crystal  space group  case  method  remark  surface energy [J/m2]
Cd1 Se2 Zn1(11-20) surface  #160  10.3 Å thick film  SOGGA  doubtful: it includes the strain energy of another functional's geometry  0.33
clinopyroxene CoGeO3(001) surface  -  9.9 Å thick film  r²SCAN  -  1.25
CsBr3  Pnma  (001) surface, 14.3 Å film  r²SCAN  -  0.11
Ag2GeSSe2  Cmc21  (010) surface, 7.1 Å film  r²SCAN  -  0.18
Pd2 Sb1 Sr1(100) surface  #62  3.9 Å thick film  PBEsol  -  0.97
C1 S1 V2(11-20) surface  #166  7.6 Å thick film  r²SCAN  -  2.17
Ba1 Mg1 Si1(010) surface  #62  4.8 Å thick film  LDA  doubtful: it includes the strain energy of another functional's geometry  0.70
InGa3PAs3  R3m  (11-20) surface, 6.1 Å film  PBEsol  -  0.68
hollandite-type MnO2(110) surface  -  20.6 Å thick film  PBEsol  not the ground state  0.77
half-Heusler CaAuBi(110) surface  -  4.8 Å thick film  HSE12s  doubtful: it includes the strain energy of another functional's geometry  0.64
Sc2 Y3(11-20) surface  #166  6.8 Å thick film  PBEsol  -  1.22
Co5 Pd1(10-10) surface  #164  6.6 Å thick film  MEAM (force field)  -  2.08